Simulation summary

Calculations on Ge4S3Se in #2 with r2SCAN+rVV10 yield an electron effective mass m* of 0.36 m₀.
Calculations on In2La3Pd2RhSn in #38 with r²SCAN yield an average Bader charge of La of 1.42 e, an average Bader charge of Rh of -1.17 e, an average Bader charge of Pd of -1.26 e, an average Bader charge of In of -0.13 e and an average Bader charge of Sn of -0.31 e.
Calculations on Tl2PbRh2O6 in C2/m with r²SCAN yield an effective mass of electrons at an angle of 11° to [10−1] of 0.45 m₀, a conduction-band effective mass along b of 0.54 m₀ and an effective mass of electrons at an angle of 22° to [101] of 0.78 m₀.
With r²SCAN, we obtain for Cs2RbCaF5 in Immm a ΔE(VB1–VB2) of 0.01 eV.
With r²SCAN, we obtain for ScNiB4 in I4/mmm an occupation n_3d per Sc atom of 1.7, an EF-referenced center of mass of the occupied Sc 3d partial DOS of -3.24 eV, an occupation n_3d per Ni atom of 8.7, an EF-referenced center of mass of the occupied Ni 3d partial DOS of -2.86 eV, an occupation n_2p per B atom of 2.6 and an EF-referenced center of mass of the occupied B 2p partial DOS of -5.15 eV.
With r2SCAN+U+rVV10, we obtain for Rb3FeCl5 in I422 an occupation n_4p per Rb atom of 6.0, a band center ε_4p − E_VBM of occupied Rb states of -9.65 eV, an occupation n_3d per Fe atom of 6.2, a band center ε_3d − E_VBM of occupied Fe states of -3.64 eV, an occupation n_3p per Cl atom of 5.7 and a band center ε_3p − E_VBM of occupied Cl states of -2.24 eV.
Calculations on C8H5F in #4 with HSE06 yield a calculated energy gap of 4.4 eV.
With r²SCAN, we obtain for AlNi2 in #12 a 400–700 nm absorption cross section per volume of a sphere in water in the small-particle limit of 22 μm²/μm³ and a 700–1350 nm absorption cross section per volume of a sphere in water in the small-particle limit of 4.4 μm²/μm³.